A Ga atom (bonded to 4 O; 3.81 Å from the defect) at interstitial H (charge -1; as H on metal; nearest metals Zn at 1.7 Å, In at 1.9 Å, Ga at 2.9 Å, In at 3.1 Å and Ga at 3.5 Å) in a-InGaZnO<sub>4</sub> model prepared by cooling at 270 K/ps was studied in LAK on r²SCAN geometries (remark: such values missed their lab check; a learned potential made the glass; usually not the lowest form at this charge; includes a lasting rearrangement of the glass), where its quadrupole coupling C_Q of ⁷¹Ga equals -17.8 MHz.